Computed values

LDA predicts that trigonal NiMn2O8 [P-3] has a magnetic moment per atom of 0.18 Bohr magnetons per atom. HSEsol predicts that hexagonal Fe6GeGa [P-6m2] has a magnetic moment per atom of 2.00 Bohr magnetons per atom. HSE06 gives the (001) CrB-type manganese monoboride surface (4.4 Å film) a magnetic moment per atom of 1.42 Bohr magnetons per atom. HSE06 predicts that orthorhombic Pd4Gd2Si3Ge [Amm2] has a magnetic moment per atom of 1.43 Bohr magnetons per atom. r2SCAN gives cubic FeCaBa2O6 [Fm-3m] a magnetic moment per atom of 0.40 Bohr magnetons per atom. vdW-DF2 predicts that a (110)-oriented slab of Al4Co5Fe (about 8 Å thick, with Sn for the outermost Al) has a magnetic moment per atom of 0.47 Bohr magnetons per atom. r2SCAN predicts that the (101) tetragonal Co7Mn3 surface [P4/mmm] (9.6 Å film) (remark: not the ground state; doubtful) has a magnetic moment per atom of 2.21 Bohr magnetons per atom. WC predicts that a (11-20)-oriented slab of NiCoFe3 (about 7 Å thick, with Al for the outermost Fe) has a magnetic moment per atom of 1.28 Bohr magnetons per atom. HSE06 predicts that the (101) tetragonal Ir4FeRu4 surface [I4/mmm] (3.4 Å film) has a magnetic moment per atom of 1.04 Bohr magnetons per atom. PBEsol+U+SOC gives tetragonal NdMg2Si2 [P4/mmm] a magnetic moment per atom of 0.63 Bohr magnetons per atom. r2SCAN predicts that the (100) melilite-type CuBa2Ge2O7 surface (4.2 Å film) has a magnetic moment per atom of 0.08 Bohr magnetons per atom. HSE06 gives a (10-11)-oriented slab of Pt4Co (about 7 Å thick ({733} on the underlying cubic axes)) a magnetic moment per atom of 0.87 Bohr magnetons per atom. r2SCAN gives trigonal InCr2Cl6 [P-31m] a magnetic moment per atom of 0.78 Bohr magnetons per atom. BEEF-vdW predicts that the (010) orthorhombic NiVSi surface [Pnma] (7.0 Å film) has a magnetic moment per atom of 0.25 Bohr magnetons per atom. r2SCAN predicts that orthorhombic NiCo2Rb2S4 [Fmmm] has a magnetic moment per atom of 0.22 Bohr magnetons per atom. N12 predicts that a (11-20)-oriented slab of Al4Ni2RhIr (about 8 Å thick ({110} on the underlying cubic axes), with Co for the outermost Al) has a magnetic moment per atom of 0.50 Bohr magnetons per atom.